Computed values

DFT (PBEsol) gives AgSr₂O₂Cl [R3̄m] (remark: doubtful) a hole effective mass (harmonic mean over directions) of 5.097 m_e.
HSE06+D3 predicts that C4H4O2 [P21] (at 1 GPa) (remark: doubtful: two programs disagree under rVV10) has a hole effective mass (harmonic mean over directions) of 2.529 m_e.
r2SCAN meta-GGA predicts that In2Al3As3Sb2 [Imm2] (+1.5% biaxial strain in the (001) plane) has a hole effective mass (harmonic mean over directions) of 0.169 m_e, a strain-induced change in total energy of 3.347 meV/atom and a ⟨σ∥⟩ (tension positive) of 1.287 GPa.
DFT (PBEsol) predicts that ZnMg₃Se₂Te₂ [R3m] has a hole effective mass (harmonic mean over directions) of 0.349 m_e, a Voigt–Reuss–Hill shear modulus of 16.12 GPa, a Young's modulus (Voigt–Reuss–Hill average) of 43.20 GPa, an elastic constant C11 of 71.69 GPa and an elastic constant C12 of 34.00 GPa.
r2SCAN+rVV10 predicts that AlB₂N₃ [C2/m] (external pressure of 1 GPa) (remark: doubtful) has a hole effective mass (harmonic mean over directions) of 1.023 m_e.
TPSS gives Mo₄Te₇Se [Cm] a hole effective mass (harmonic mean over directions) of 1.778 m_e.
DFT (PBEsol) gives AgH₂OCl [Pmma] (-1% biaxial strain parallel to (001)) (remark: doubtful) a hole effective mass (harmonic mean over directions) of 0.995 m_e.
r2SCAN+D3(BJ) predicts that GaAlZn₂Ag₂Se₆ [P1] (-4.5% uniaxial deformation along [010], cell otherwise fixed) has a hole effective mass (harmonic mean over directions) of 0.817 m_e, a strain-induced change in total energy of 15.95 meV/atom and a uniaxial stress (+ tensile, − compressive) of -4.846 GPa.